DFT results

crystal; case; theory; remark; result
HfO2(-111) (monoclinic, fluorinated surface, 18.3 F/nm²); ligand transfer F* + B(OCH3)3 → OCH3* + BF(OCH3)2, which hands OCH3 to a top Hf atom (originally bonded to 5 F and 3 O), surface unit cell of 1.31 nm²; HSE06-D3(BJ)//r2SCAN+rVV10; "not checked against measurements; other bonds change too; the starting site has a lower form; the surface is metastable, as it has a lower form"; reaction energy to the adsorbed products, referenced to the separated reactants, excluding desorption -0.46 eV
alpha-quartz silica; F_O–S_O, charge 0, spin 1/2, about C1 symmetry, nucleus: O with 2 Si at 1.60 to 1.61 Å, 2.97 Å from the atom with the most spin; r2SCAN on HSE06 geometries; "this charge is never the stable one; in a test radical the isotropic part was over 25% off the all-electron value"; "¹⁷O isotropic hyperfine coupling constant -60.4 MHz; ¹⁷O anisotropic HFCC A_aniso (A∥ = A_iso + 2A_aniso) -7.50 MHz"